Simulation summary

Formula	Space group	Functional	Remark	Computed band gap E$_{g}$ [eV]	lab value
BaMgAu2	R-3m	HSE03	-	0.00	-
Cd$_{2}$ZnTe$_{3}$	P3m1	B1WC	-	1.45	-
TiCu$_{4}$Al	Cmmm	TM	-	0.00	-
Ba2AgO2F	R-3m	PBEsol	-	2.70	-
W$_{3}$VN$_{4}$	P3m1	PBEsol+DMFT	-	0.00	-
TaHfMo$_{2}$P$_{4}$	Pmm2	mBEEF	-	0.00	-
zinc(II) selenide	Fm$\bar{3}$m	r2SCAN+D3(BJ)	-	0.00	ZnSe (zincblende, F-43m): band gap = 2.67 eV
BaBe$_{2}$P$_{2}$	I4/mmm	PBEsol	doubtful: the gap is so narrow that the bands may be crossed or inverted	0.06	-
Rb$_{3}$TeF	Pm$\bar{3}$m	HSE06	-	2.97	-
Ti2TaAl	Fm-3m	HSE12	-	0.00	-
CsRbZn2As2	P-3m1	HSE06	-	1.07	-
HfZrPd$_{2}$	Pmmm	r2SCAN	-	0.00	-
orthorhombic CoFeGe₄	Cmmm	r2SCAN+rVV10	-	0.00	-
PdNi	Pm$\bar{3}$m	HSE06	-	0.00	-
SnHfSiGeO7	P1	sX-LDA	-	3.79	-
Al$_{3}$BP$_{4}$	Amm2	v2-sregTM	-	1.08	-